Simulation summary

formula; symmetry; method; formation energy per atom [eV/atom]
Fe2Co3Ir7; Cmmm; PET-OMat-S (machine-learned potential); -0.01
Ca8PtIn2; C2/m; PBEsol; -0.41
Sr2Ir2Si5Ge; Amm2; r2SCAN; -0.64
In5PAs2Sb2; I-4m2; PET-OMat-S (machine-learned potential); -0.16